DFT results

[DSH] C26H26I2N2S3 in P-1: calculated direct gap E_g,dir = 1.985 eV
[DFT-HSE06] HfTiMo2O10 in P-1, no. 2, +0.8% uniaxial strain along [001]: calculated direct gap E_g,dir = 3.881 eV, hole effective mass (harmonic mean over directions) = 0.661 m₀, E_strain = 0.708 meV/atom, uniaxial stress σ (positive in tension) = 1.777 GPa
[DD-PBE0] Na2SrBe2F8 in R-3m, no. 166, +2.4% shear strain between [11-20] and [1-100]: calculated direct gap E_g,dir = 13.18 eV
[DFT-HSE06] KLiZn3O4 in Cm: calculated direct gap E_g,dir = 3.287 eV
[DFT-r2SCAN] YRhH6 in R-3m, -3% uniaxial strain along [0001], other dimensions held: calculated direct gap E_g,dir = 2.456 eV
[DFT-r2SCAN] GaAl4As4Sb in Imm2, +0.75% biaxial strain in the (001) plane: calculated direct gap E_g,dir = 1.285 eV
[HSE06+D3] C8H6Se2 in P2_1/c, no. 14, at 4 GPa: calculated direct gap E_g,dir = 3.202 eV, hole effective mass (harmonic mean over directions) = 1.518 m₀
[HISS] C6H6N4O2 in P-1, no. 2, +3% biaxial strain in the (001) plane: calculated direct gap E_g,dir = 4.789 eV
[DFT-HSE06] SnCd3STe3 in P3m1, no. 156: calculated direct gap E_g,dir = 1.755 eV
[HSE06+D3(BJ)] C4H10N12O8 in C2/c, no. 15, at 3 GPa: calculated direct gap E_g,dir = 4.469 eV, hole effective mass (harmonic mean over directions) = 1.866 m₀
[r2SCAN+D3(BJ)] C28H16N2 in C2/c, no. 15, at 1.5 GPa: calculated direct gap E_g,dir = 1.622 eV
[GW (G₀W₀@r2SCAN)] Sn3Si2GeN8 in Cm, no. 8, at 5 GPa: calculated direct gap E_g,dir = 2.495 eV